Calculated properties

With HSEsol, we obtain for Cu11MgHg6Sn5BTe24 (P1) a volume of 28.9 Å³/atom.
Calculations on AlCrO3 (R-3) with DFT-r2SCAN yield a largest atomic moment of 2.38 μB, a magnetisation of 0.00 T and a lead of parallel spins over the best other order of -97 meV per magnetic atom.
With DFT-r2SCAN, we obtain for HgCrMo₆Si₁₄N₂₈ (P-6) a net moment of 0.00 μB/atom.
With r2SCAN+rVV10, we obtain for potassium nitrate (KNO₃) (R-3c) an energy of formation of -1.07 eV/atom. Measurements on KNO3 (Pnma) find a formation enthalpy of -492.5 kJ/mol (298 K).
Calculations on CsCuSnSe₃ (C2/c) with r2SCAN+rVV10 yield a density of 5.09 g/cm³, an energy above competing phases of -3 meV/atom and a cohesive energy of 3.48 eV/atom.
With DFT-r2SCAN, we obtain for Fe₄Ni₅ (C2/m) a volume of 11.2 Å³/atom.
Calculations on Sr₁₂Fe₁₄O₃₃ (I-4) with r2SCAN+U yield a density of 3.79 g/cm³ and an energy above competing phases of 55 meV/atom.
With DFT-r2SCAN, we obtain for Re₃CoSi₄ (R3) a density of 11.67 g/cm³, an energy above competing phases of 61 meV/atom, a cohesive energy of 6.07 eV/atom and a states at Fermi level of 0.44 per eV per atom.